Calculations on a substitutional arsenic impurity at the selenium site (next to 3 Zr) in trigonal ZrPtSe2Te2 [P3m1] (1 of 8 replaced) with vdW-DF-C09 yield a DOS within ~0.4 eV of EF of 0.218 states/eV per atom. Calculations on a neutral Sn-on-Ir antisite in Sc3Ir2NiSn3 [P31m] (27-atom cell) with r2SCAN yield a DOS within ~0.4 eV of EF of 0.336 states/eV per atom. Calculations on a substitutional tin impurity at the indium site in monoclinic Cu4In [C2/c] (1 of 6 replaced) with HISS yield a DOS within ~0.4 eV of EF of 0.219 states/eV per atom. Calculations on a neutral selenium vacancy (5-fold site) in rhombohedral La3Y3ScSe8 [R-3m] (30-atom supercell) with r²SCAN+SOC yield a DOS within ~0.4 eV of EF of 0.505 states/eV per atom.